According to ωB97M-V//ωB97X-D3(BJ), the gas-phase dissociation GeCl3(OSiMe3) → GeCl2(OSiMe3) + Cl (remark: not checked against measurements) has a dissociation energy at 0 K of 3.90 eV. At the PBEsol on r²SCAN geometries level, Ru migration by the vacancy mechanism in NiSi (space group Pnma) (on Ni's site, paired with a vacancy of Ni, axes b < a < c, rich limits set by the pure elements or spontaneous vacancies, ignoring other compounds) (remark: the same calculation in r2SCAN missed its lab check; diffusion in real samples may be far faster) shows an activation energy of diffusion with equilibrium vacancies, Ni-rich of 4.73 eV and an activation energy of diffusion with equilibrium vacancies, Si-rich of 3.55 eV. At the transition-state theory on rev-vdW-DF2//r²SCAN+rVV10 (no better than guessing on published processes) level, the initial uptake of tetrakis(dimethylamido)hafnium after the inhibitor (dimethylamino)trimethylsilane (100 Pa; a full layer wherever it stays) on bare W(110) versus amorphous InGaZnO4 with 6.9 OH per nm² (precursor at 10 Pa) (remark: this method missed its lab check on sticking probabilities; first steps on ideal surfaces, not a film's selectivity; one patch of a glass that a learned potential made; the slab has a lower form; this approach missed its lab check on selectivity; uptake on InGaZnO4 is rough; uptake on W(110) may be too high) shows a log10 of the uptake rate ratio of W(110) to InGaZnO4 at 150 °C of 20.7, a log10 of the uptake rate ratio of W(110) to InGaZnO4 at 250 °C of 16.6 and a log10 of the uptake rate ratio of W(110) to InGaZnO4 at 350 °C of 13.7. According to rev-vdW-DF2, Al(N(CH3)2)(EtCp) adsorbed on Al-terminated RuAl(100) has a q_ads (Bader) of 0.11 e, a ΔΦ upon adsorption (1 adsorbate per 1.61 nm²) of -0.40 eV and a wavenumber of the stiffest harmonic adsorbate mode of 3130 cm⁻¹.